Computed values

Task: estimate the PBE result for LiFeCrF₆ (lithium iron chromium fluoride) [P4₂nm].
Answer: magnetization M 0.1 μB per atom

Q: What does PET-MAD, harmonic, on a structure that the potential relaxed and DFT didn't give for Cs₂HgCl₄ (cesium mercury chloride) [Ama2]?
A: The minimum optical mode frequency at Γ from a machine-learning force field (MLFF, imaginary modes negative) is 20 cm⁻¹, the ω_max(Γ) (MLIP, no LO-TO splitting) is 241 cm⁻¹, the lowest vibrational wavenumber among modes that double the unit cell (machine-learned force field, negative when imaginary) is 5 cm⁻¹, the imaginary soft-mode frequency from an ML potential (most negative value, 0 if none) is 0 cm⁻¹, the phonon ω_max (MLIP) is 244 cm⁻¹ and the first moment of the normalised phonon DOS from a machine-learned potential is 96 cm⁻¹.

Q: What does PBE give for Li₂CoH₅ (lithium cobalt hydride) [Cmcm]?
A: The formation energy is -0.2 eV per atom.

Task: estimate the r2SCAN+rVV10 result for AuCl (gold chloride) [P2₁/m].
Answer: magnetization M 0.0 μB per atom

Task: estimate the HSE06 result for SbAsTe₂Se [R3m].
Answer: calculated Eg 0.7 eV

Task: estimate the r2SCAN result for Y₃Au₇In₂ intermetallic [P-3m1].
Answer: formation energy -0.8 eV per atom

Q: What does r2SCAN give for LiTcO₄ (lithium technetium oxide) [P2/c] (no spin)?
A: The cell volume per atom is 11 Å³/atom.

Task: estimate the PBE result for CsReF₆ (cesium rhenium fluoride) [R-3m].
Answer: magnetization M 0.2 μB per atom